DFT results

Calculations on Ni$_{4}$MnPd$_{4}$ (#139) with SevenNet-0 (machine-learned potential) yield a formation energy of 0.0 eV per atom.

With LDA, we obtain for In$_{5}$AlN$_{5}$As (#187) (remark: doubtful: it includes the strain energy of another functional's geometry) a formation energy of 0.3 eV per atom.

Calculations on BiMoTi$_{2}$Zr$_{4}$ (#38) with r2SCAN yield a formation energy of -0.1 eV per atom.

With MS2, we obtain for Rh3NiAl4 (P4/mmm) a formation energy of -1.0 eV per atom.

Calculations on half-Heusler titanium cobalt antimonide (#216) with PBEsol yield a formation energy of -0.7 eV per atom.

Calculations on Ba2CaNbSe6 (C2/m) with HSE06 (remark: doubtful: it includes the strain energy of another functional's geometry) yield a formation energy of -1.5 eV per atom.

With PBEsol, we obtain for rock-salt tantalum(IV) carbide a formation energy of -0.7 eV per atom. As measured, TaC (Fm-3m) has a formation enthalpy of -144.8 kJ/mol (rock-salt, 298 K).

With PBEsol, we obtain for ordered Co$_{3}$Al$_{2.5}$Ga$_{1.5}$ (#6) (ordering with Pm symmetry, 75% of pairs unlike) a formation energy of -0.4 eV per atom.

Calculations on ordered Zn$_{0.25}$Hg$_{0.75}$Te (#38) with vdW-DF yield a formation energy of -0.2 eV per atom.

Calculations on Mo$_{2}$NbS$_{3}$Se$_{3}$ (#156) with r2SCAN+D3(BJ) yield a formation energy of -1.0 eV per atom.

With r2SCAN+D4, we obtain for sulfurous oxychloride (#11) (remark: doubtful: it includes the strain energy of another functional's geometry) a formation energy of -0.7 eV per atom.

Calculations on Mg$_{6}$Te$_{5}$Se (#12) with r2SCAN+SOC yield a formation energy of -1.0 eV per atom.